Bi2AsSe2 (space group C2/m), fixed Sb2AsSe2 cell / rev-vdW-DF2 / calculated band gap: 0.00 eV
Ti2SiSbTe2 (space group P-4m2), fixed Ti2SiAsTe2 cell / HSE06+D3(BJ) / calculated band gap: 0.00 eV
ordered Cd0.125Hg0.375Zn0.5Se (space group P3m1) / vdW-DF3-opt2 / calculated band gap: 0.00 eV
C18H4F4N4S4 (space group P-1) / MS1 / calculated band gap: 1.57 eV
Ge2Ga2Te5 (space group P-3m1), -0.5% biaxial strain in the (0001) plane / r2SCAN+rVV10 / calculated band gap: 0.00 eV
NaAlSiO4 (space group I-4) / DFT-HSE06 / calculated band gap: 6.63 eV
Ag2SnS2Te (space group Cmc21), +0.5% uniaxial strain along [100] / SCAN0 / calculated band gap: 1.99 eV
RbKCl2F12 (space group R-3), +2% biaxial strain in the (11-20) plane / DFT-HSE06 / calculated band gap: 4.65 eV
Yb3PbC (space group Pm-3m) / DFT (LDA) / calculated band gap: 0.00 eV
ordered In0.75Ga0.25As0.75P0.25 (space group P4/mmm), (001) plane strained biaxially by +1.2% / DFT-PBEsol / calculated band gap: 0.00 eV
NpSb (space group Fm-3m) / HSE12s / calculated band gap: 0.00 eV
CdCu2I4 (space group I-42m) / GFN1-xTB (tight binding) / calculated band gap: 2.56 eV
Cs3AuGe4 (space group Pmmn), (001) plane strained biaxially by +1.2% / HSE06@PBE / calculated band gap: 1.31 eV
NaSnBi (space group P63mc), on the lattice of NaSnSb / PBEsol+SOC / calculated band gap: 0.00 eV
β-GeTe, at 2 GPa / optB86b-vdW / calculated band gap: 0.25 eV [experiment: GeTe (R3m) at ambient pressure: optical gap 0.8 eV (crystalline, approximate absorption edge, probably Burstein-shifted above the true gap)]
wolframite-type GaNbO4 / DFT-HSE06 / calculated band gap: 4.67 eV
TlPbI2Br (space group Pmmm), at 2 GPa / DFT-PBEsol / calculated band gap: 0.19 eV
Cd3ZnS2Te2 (space group P3m1) / DFT-PBEsol (remark: doubtful: the gap is so narrow that the bands may be crossed or inverted) / calculated band gap: 0.08 eV
ordered Mg0.25Cd0.5Zn0.25S (space group P-42m) / DFT-PBEsol / calculated band gap: 1.70 eV
SrNiAl2 (space group Cmcm) / DFT (LDA) / calculated band gap: 0.00 eV
PuNi3 (space group R-3m) / N12 / calculated band gap: 0.00 eV
Ti3NbFe (space group C2/m) / DFT-r2SCAN / calculated band gap: 0.00 eV
NaBiPb2O6 (space group C2/m) / DFT-r2SCAN / calculated band gap: 0.66 eV
Mn3CoFe6Ni6 (space group I4mm), +3% uniaxial strain along [001], other dimensions held / DFT-HSE06 / calculated band gap: 0.00 eV
Li2NiBr5 (space group Cm), (010) plane strained biaxially by -0.8% / HSE12 / calculated band gap: 1.11 eV
CsAlS2 (space group C2/c), uniaxial strain ∥ [010]: -2.25% / PBE0-1/3 / calculated band gap: 5.85 eV
NaP3 (space group C2/m) / r2SCANh / calculated band gap: 0.83 eV
Fe3Ir2PdNi6 (space group Pmm2), (001) plane strained biaxially by +1.2% / DFT-HSE06 / calculated band gap: 0.00 eV
SO3 (space group P21/c), -2% uniaxial strain along [001] / HSE06+D3(BJ) / calculated band gap: 7.45 eV
Cu2HgGeSeTe3 (space group Cm), +2.4% biaxial strain in the (001) plane / DFT-HSE06 (remark: doubtful) / calculated band gap: 0.24 eV
Al4BPAs4 (space group Imm2), fixed Ga4BPAs4 cell / TASK / calculated band gap: 1.22 eV
antiperovskite Li3SeH, (111) plane strained biaxially by +1% / DD-RSH-CAM / calculated band gap: 4.98 eV